Computed values

| crystal | system | functional | remark | result |
|---|---|---|---|---|
| reaction Hf(CH3O)(MeCp)2(CH3)(NH3)* → Hf(CH3O)(MeCp)2(CH3)* + NH3* on Hf/N-terminated HfN(100) | - | RPBE//rev-vdW-DF2 | this method puts whole depositions too far uphill | surface reaction energy ΔE, each adsorbate in its own cell -0.89 eV |
| reaction N2O* → N2* + O* on Rh(111) precovered with 1.3 hfac per nm² | 1.57 nm² cell, hfac: hexafluoroacetylacetonate | optB88-vdW//rev-vdW-DF2 | not checked against measurements | surface reaction energy ΔE, each adsorbate in its own cell -2.69 eV |
| non-crystalline SrTiO3 | reaction Ti-O + HF → Ti-F + H-O of one molecule with one Ti-O bond, at one 1.84 Å bond picked for a low product, with the attacked Ti bonded to 5 O, and the leaving O to 1 Ti and 4 Sr at angles of 89°, 95°, 105° and 159° to the bond | r²SCAN on r²SCAN+rVV10 geometries | the same calculation in r2SCAN+rVV10 missed its lab check on reaction energies; a learned potential made the glass; other bonds change too; the search is unsure in glasses with a metal; the molecule falls apart with no barrier; the attacked bond doesn't fully break | energy change on reaction, starting from the free gas and the gas-free glass (negative when favoured) -2.07 eV |
| Ge(110) surface with its remaining dangling bonds terminated by H | reaction Si2H5* + H* → SiH2* + SiH4(g) (elimination from an adsorbed fragment; the group's SiH3 leaves with the other site's H) at two bonded surface atoms (Ge-Si2H5 and Ge-H), 1.36 nm² surface cell | r²SCAN+rVV10 | not checked against measurements; other bonds change too | reaction energy including product desorption 1.67 eV; surface reaction energy excluding product desorption 1.48 eV; desorption energy of the gaseous product 0.19 eV |
| CHCHNH2* dissociation to CHCHNH* and H* on NiSi(010) with mixed Ni/Si termination (indexed with b < a < c) | - | rev-vdW-DF2 | not checked against measurements | surface reaction energy ΔE, each adsorbate in its own cell -0.48 eV |
| reaction SiCH3* + H* → CH4* + Si* on Si-terminated tetragonal MoSi2(112) precovered with 14.5 O per nm² | surface cell area 1.24 nm² | RPBE//rev-vdW-DF2 | not checked against measurements; the surface itself rearranges; the layer rearranges into a higher form than its reference, and a lower one may exist; the layer has a lower arrangement that the search missed; may include a further rebuilding of the surface | surface reaction energy ΔE, each adsorbate in its own cell -0.32 eV |
| the reaction AlCl2* → AlCl* + Cl* on Al-terminated D023-ZrAl3(110) | - | optB88-vdW//rev-vdW-DF2 | this method puts whole depositions too far uphill | surface reaction energy ΔE, each adsorbate in its own cell 0.12 eV |
| bond-breaking step CH3CH2I* → C2H5* + I* on chlorine-precovered iridium (111), 7.8 Cl nm⁻² | surface cell area 1.03 nm² | RPBE//rev-vdW-DF2 | not checked against measurements; the layer rearranges into a higher form than its reference, and a lower one may exist; the search may have missed a lower arrangement of the layer | surface reaction energy ΔE, each adsorbate in its own cell 0.36 eV |
| reaction Zr(CH3O)* + H* → Zr* + CH3OH* on Si-terminated ZrSi2(021) (axes c < a < b) | - | optB88-vdW//rev-vdW-DF2 | this method puts whole depositions too far uphill | surface reaction energy ΔE, each adsorbate in its own cell 1.97 eV |
| reaction Al(EtCp)(CH3)* → Al(EtCp)* + CH3* on Al-terminated Ni2Al3(10-11) | - | optB88-vdW//rev-vdW-DF2 | this method puts whole depositions too far uphill; an adsorbate's ring lies on the surface, and has nearly left its metal | surface reaction energy ΔE, each adsorbate in its own cell -0.37 eV |
| the reaction Ru(cyclo[C(CH2CH2)CHCHCHCH])* → Ru* + cyclo[C(CH2CH2)CHCHCHCH]* on Al/Ru-terminated RuAl(110) | - | rev-vdW-DF2 | this method puts whole depositions too far uphill | surface reaction energy ΔE, each adsorbate in its own cell 0.65 eV |
| W(110) surface, no adsorbates or surface termination groups | reaction Pt(MeCp)Me3 → Pt(MeCp)Me2* + Me* (dissociative adsorption), 1.13 nm² surface cell | rev-vdW-DF2//r²SCAN+rVV10 | not checked against measurements | energy of the product relative to the separated reactants -5.13 eV |
| the reaction H2* → 2 H* on Al/Ir-terminated IrAl(110) precovered with 4.9 I per nm² | 1.02 nm² cell | optB88-vdW//rev-vdW-DF2 | not checked against measurements; it may split as it lands | surface reaction energy ΔE, each adsorbate in its own cell -0.55 eV |
| the reaction HCOOH* → HCO* + OH* on Ru(0001) precovered with 2.5 acac per nm² | 1.59 nm² cell, acac: acetylacetonate | RPBE//rev-vdW-DF2 | not checked against measurements; an adsorbed state may be short-lived | surface reaction energy ΔE, each adsorbate in its own cell -0.73 eV |
| OH-terminated amorphous InGaZnO4 (6.9 OH/nm²) | reaction O-In(acac)2* + H2O → O-In(OH)(acac)* + Hacac (co-reactant's ligand exchange; following O-H* + In(acac)3 → O-In(acac)2* + Hacac; the grafted In is bonded to two O of the surface), 1.16 nm² surface cell | rev-vdW-DF2//r²SCAN+rVV10 | not checked against measurements; one patch of a glass that a learned potential made | overall reaction energy at the best site found, separated reactants to separated products 0.30 eV |
| α-cristobalite SiO2(101) at a hydroxyl coverage of 4.9 nm⁻² (one OH per silanol Si) | reaction Sn-O-H* + InMe3 → Sn-O-InMe2* + CH4 (next cycle's ligand exchange; following O-H* + SnCl4 → O-SnCl3* + HCl and then O-SnCl3* + H2O → O-SnCl2(OH)* + HCl and then O-SnCl2(OH)* + H2O → O-SnCl(OH)2* + HCl and then O-SnCl(OH)2* + H2O → O-Sn(OH)3* + HCl; the grafted Sn is bonded to one O and one OH of the surface), 1.63 nm² supercell | HSE06-D3(BJ)//r²SCAN+rVV10 | not checked against measurements; other bonds change too; the starting surface has a lower form | ΔE_rxn (separated reactants → separated products) -1.75 eV; E(adsorbed products before desorption) − E(separated reactants) -1.86 eV; desorption energy of the gas-phase product 0.11 eV |
| Al2O3(0001) (α phase) with a fluorinated surface of 5.1 terminal and 5.1 bridging F per square nanometre | etch step *AlF2 + *O + HF(g) + HF(g) → *AlF2-F + *O-H + HF(g) (HF splitting its H-F bond over AlF2 and O, with a second HF as the proton's relay), 1.37 nm² surface cell | HSE06-D3(BJ)//r²SCAN+rVV10 | not checked against measurements; other bonds change too; the product isn't quite the equation's | ΔE (separated reactants → separated products) -0.28 eV; ΔE_rxn from isolated reactants to adsorbed products (before desorption) -0.82 eV |
| CF2O(ads) → CF2(ads) + O(ads) on the Pt(111) surface | - | rev-vdW-DF2 | not checked against measurements | surface reaction energy ΔE, each adsorbate in its own cell 0.41 eV |
| Ge(110) surface with its remaining dangling bonds terminated by H | reaction I* + H* → HI(g) (recombinative desorption) at two top atoms that face each other across a trough (Ge-I and Sn-H), 1.36 nm² surface cell | HSE06-D3(BJ)//r²SCAN+rVV10 | not checked against measurements | reaction energy including product desorption 2.52 eV |
| SiClF3* dissociation into SiF3* and Cl* on the Si-terminated (112) surface of tetragonal WSi2 with 9.6 preadsorbed F atoms per nm² | surface cell area 1.24 nm² | r²SCAN+rVV10//rev-vdW-DF2 | not checked against measurements; the surface itself rearranges; the layer rearranges into a higher form than its reference, and a lower one may exist; an adsorbed state may be short-lived; may include a further rebuilding of the surface | surface reaction energy ΔE, each adsorbate in its own cell 0.38 eV |
| decomposition of N2O* to NO* + N* over Mo(110) in the presence of coadsorbed cyclopentadienyl (Cp) at 2.3 nm⁻² | surface cell area 1.75 nm² | optB88-vdW//rev-vdW-DF2 | not checked against measurements; an adsorbed state may be short-lived; it may split as it lands | surface reaction energy ΔE, each adsorbate in its own cell -1.98 eV |
| otherwise adsorbate-free InP(110) surface | reaction Cl* + H* → HCl(g) (recombinative desorption) at two bonded surface atoms (In-Cl and P-H), 1.47 nm² surface cell | r²SCAN+rVV10 | not checked against measurements | reaction energy including product desorption 1.53 eV; surface reaction energy excluding product desorption 1.16 eV; desorption energy of the gaseous product 0.36 eV |
| reaction CH3CH(CH3)CH3* → CH3CH(CH2)CH3* + H* on Al-terminated γ-TiAl(110) precovered with 4.4 Al(CH3) per nm² | surface cell area 1.37 nm² | RPBE//rev-vdW-DF2 | not checked against measurements | surface reaction energy ΔE, each adsorbate in its own cell 1.28 eV |
| SiCl2N(CH3)2(ads) → SiClN(CH3)2(ads) + Cl(ads) on Ti5Si3(0001) with mixed Si/Ti termination | - | r²SCAN+rVV10//rev-vdW-DF2 | not checked against measurements; run without spin, with rev-vdW-DF2's change with spin added; the program warned about an electronic state | surface reaction energy ΔE, each adsorbate in its own cell -1.31 eV |
| biaxially strained (+1.5%) clean Si(001)-(2×1) | reaction In (adatom) + Si (top layer) → In (top layer) + Si (adatom) (an adatom's exchange into the top layer), 2.44 nm² surface cell | r²SCAN+rVV10 | not checked against measurements; its electronic state is in doubt | reaction energy 0.43 eV |
| CHCCHCC* ⟶ CHCC* + CHC* on Al/Co-terminated CoAl(110) with an O areal density of 6.6 atoms per nm² | surface cell area 0.91 nm² | rev-vdW-DF2 | not checked against measurements; the layer rearranges into a higher form than its reference, and a lower one may exist | surface reaction energy ΔE, each adsorbate in its own cell -0.38 eV |
| hydrogenated a-SiCN containing 21 atom % H (Si46N32C26H28 supercell) | reaction Si-C + H2 → Si-H + H-C of one molecule with one Si-C bond, local environment of one typical 1.96 Å bond: 3 N and 1 C around the attacked Si, 4 Si around the leaving C, whose remaining bonds make 111°, 122° and 127° with that bond | r²SCAN+rVV10 | this method missed its lab check on reaction energies; the glass is a bond-switching model; this glass's gap and easiest reactions may be those of defects | energy change on reaction, starting from the free gas and the gas-free glass (negative when favoured) 1.03 eV |
| Ga2O3(010) (β phase) with a fluorinated surface of 2.9 terminal and 8.7 bridging F per square nanometre | etch step *GaF3 + *O + HF(g) + H2O(g) → *GaF3-F + *O-H + H2O(g) (HF splitting its H-F bond over GaF3 and O, with H2O as the proton's relay), 1.37 nm² surface cell | RPBE//r²SCAN+rVV10 | not checked against measurements; the product is barely a minimum; the surface is metastable, as it has a lower form | ΔE_rxn from isolated reactants to adsorbed products (before desorption) -0.71 eV; desorption energy of the gas-phase product 0.41 eV |
| otherwise adsorbate-free GaAs(110) surface | reaction SiH3* → SiH2* + H* (decomposition of an adsorbed fragment; the group's H moves to a surface Ga atom that is two bonds from its site, and its Si atom bonds to a surface As atom that is three or more bonds from its site) at two bonded surface atoms (Ga-SiH3 and As-H), 1.35 nm² surface cell | ωB97M-V//r²SCAN+rVV10 | not checked against measurements | reaction energy 0.28 eV; reaction energy to the product, at the best site found 0.15 eV |
| bare zinc-blende ZnS(110) | etch step *SH + *SH → *S + H2S(g) (H2S forming from SH and a neighbouring SH; once the site has reacted with 2 HCl), 1.22 nm² cell | HSE06-D3(BJ)//r²SCAN+rVV10 | not checked against measurements; other bonds change too; the initial surface may have a lower form | reaction energy excluding product desorption 0.56 eV |
| reaction SiH4* + F* → SiH3* + HF* on Si-terminated PtSi(011) (axes b < a < c) precovered with 5.1 F per nm² | surface cell area 1.58 nm² | rev-vdW-DF2 | not checked against measurements; it may split as it lands; the surface itself rearranges | surface reaction energy ΔE, each adsorbate in its own cell 0.44 eV |
| Ta(110) surface, no adsorbates or surface termination groups | reaction Cl* + AlMe2* → AlMe2Cl (ligand's removal by a reducing agent's fragment; following AlMe2Cl → AlMe2* + Cl*; the grafted Al is bonded to four Ta of the surface), 1.23 nm² surface cell | rev-vdW-DF2//r²SCAN+rVV10 | not checked against measurements; the starting surface has a lower form | reaction energy including product desorption 2.73 eV |